Calculated properties

We ran DFT (PBEsol) on Ni substituting for Ir in Ir2Zn11 (I-43m) (1 in 4) and found that its lattice constant a is 8.940 Å, its mean distance from the doped site to its 12 nearest neighbours is 2.582 Å and its change in volume per atom is -1.624 %.

We ran DFT (PBE) on silicon-site bismuth (Bi_Si) in beta-Si₃N₄ (1 out of 12) and found that its lattice constant a is 7.837 Å, its lattice constant c is 2.993 Å, its mean distance from the doped site to its 4 nearest neighbours is 2.128 Å and its change in volume per atom is 6.190 %.

When In4GaAs5 (Imm2) is calculated with DFT (r2SCAN), the lattice constant a is 4.256 Å, the lattice constant b is 21.30 Å and the lattice constant c is 6.019 Å.

When ZrNbC₂ (R-3m) is calculated with DFT (r2SCAN), the lattice constant a is 3.240 Å and the lattice constant c is 15.94 Å.

We ran DFT (LDA) on Se substituting for As in InGaAsSb (R3m) (1 in 7) and found that its lattice constant a is 4.315 Å, its lattice constant c is 20.98 Å, its mean distance from the doped site to its 4 nearest neighbours is 2.690 Å and its change in volume per atom is 1.359 %.

When arsenic-site sulfur (S_As) (site 6 of 6) in InAl₃PAs₃ (Cm) (1 out of 18) is calculated with DFT (PBE), the lattice constant a is 7.090 Å, the lattice constant b is 4.095 Å, the lattice constant c is 26.78 Å, the mean distance from the doped site to its 4 nearest neighbours is 2.489 Å and the change in volume per atom is -0.040 %.

When Ag substituting for Si in GeSiO4 (Cmmm) (1 in 4) is calculated with DFT (PBEsol), the lattice constant a is 6.205 Å, the lattice constant b is 6.199 Å, the lattice constant c is 2.859 Å, the mean distance from the doped site to its 6 nearest neighbours is 2.010 Å and the change in volume per atom is 5.316 %.

We ran DFT (PBE) on TaN (I4₁md) and found that its lattice constant a is 2.915 Å, its lattice constant c is 10.29 Å, its density is 14.81 g/cm³, its mean distance to the nearest neighbour is 2.225 Å and its mean distance from Ta to its 6 nearest neighbours is 2.238 Å. Measurements on TaN (phase not stated) find a density of 13.7 g/cm³.

When MgTiAgTl (F-43m) is calculated with DFT (PBE), the lattice constant a is 6.803 Å, the density is 8.111 g/cm³, the mean distance to the nearest neighbour is 2.946 Å and the shortest distance between two atoms is 2.946 Å.

We ran DFT (r2SCAN) on ordered SnS₀.₂₅Se₁.₇₅ (C2) and found that its lattice constant a is 12.01 Å, its lattice constant b is 6.103 Å, its lattice constant c is 12.10 Å, its density is 4.569 g/cm³, its mean distance to the nearest neighbour is 2.515 Å and its β of the conventional cell is 119.7 °.

When aluminum-site zinc (Zn_Al) in BAlP₂ (P3m1) (1 out of 9) is calculated with DFT (PBE), the lattice constant a is 3.494 Å, the lattice constant c is 6.045 Å, the mean distance from the doped site to its 4 nearest neighbours is 2.293 Å and the change in volume per atom is -1.021 %.

We ran DFT (PBEsol) on S substituting for As in zinc-blende GaAs (F-43m) (1 in 16) and found that its lattice constant a is 5.700 Å, its mean distance from the doped site to its 4 nearest neighbours is 2.478 Å and its change in volume per atom is 0.530 %.

When nitrogen-site boron (B_N) in B1 InN (1 out of 16) is calculated with DFT (r2SCAN), the lattice constant a is 4.688 Å, the mean distance from the doped site to its 6 nearest neighbours is 2.371 Å and the change in volume per atom is 1.690 %.

We ran DFT (PBEsol) on silicon-site gallium (Ga_Si) in TaSiC₂ (R3m) (1 out of 16) and found that its lattice constant a is 3.200 Å, its lattice constant c is 16.52 Å, its mean distance from the doped site to its 4 nearest neighbours is 2.064 Å and its change in volume per atom is 0.560 %.

When a 2D form of BiSbTe₃ is calculated with DFT (PBEsol), the lattice constant a is 4.279 Å, the lattice constant b is 7.426 Å and the height between the outermost atoms is 7.433 Å.

When Ge₂SiC (P3m1) is calculated with DFT (PBEsol), the lattice constant a is 3.541 Å and the lattice constant c is 6.004 Å.

We ran DFT (PBEsol) on silicon-site phosphorus (P_Si) (site 2 of 4) in SnGeSi (P3m1) (1 out of 12) and found that its lattice constant a is 4.148 Å, its lattice constant c is 20.47 Å, its mean distance from the doped site to its 4 nearest neighbours is 2.501 Å and its change in volume per atom is -0.349 %.

We ran DFT (PBE) on a 2D form of ZrV₂O₆H₂ and found that its lattice constant a is 5.810 Å and its height between the outermost atoms is 6.563 Å.

When NiAl₇ (P-1) is calculated with DFT (PBEsol), the lattice constant a is 2.822 Å, the lattice constant b is 4.768 Å and the lattice constant c is 9.066 Å.

We ran DFT (PBEsol) on carbon-site sulfur (S_C) in NbC (I4/mmm) (biaxial ε∥ = +1.6% on (001), 6.25% S) and found that its lattice constant a is 3.196 Å, its lattice constant c is 4.482 Å, its mean distance from the doped site to its 6 nearest neighbours is 2.460 Å and its change in volume per atom is 1.389 %.

When nitrogen-site germanium (Ge_N) (next to 1 Al) in InAl₂N₂P (P3m1) (1 out of 8) is calculated with DFT (r2SCAN), the lattice constant a is 3.516 Å, the lattice constant c is 8.984 Å, the mean distance from the doped site to its nearest neighbour is 2.319 Å and the change in volume per atom is 5.248 %.

We ran DFT (PBE) on ordered Ge₀.₈Si₀.₂ (C2/m) and found that its lattice constant a is 6.988 Å, its lattice constant b is 4.035 Å and its lattice constant c is 16.61 Å.

We ran DFT (r2SCAN) on InAlPAs (P3m1) and found that its lattice constant a is 4.081 Å and its lattice constant c is 20.20 Å.

When AlGa₃N₂P₂ (Pm) is calculated with DFT (PBEsol), the lattice constant a is 5.647 Å, the lattice constant b is 3.455 Å and the lattice constant c is 6.163 Å.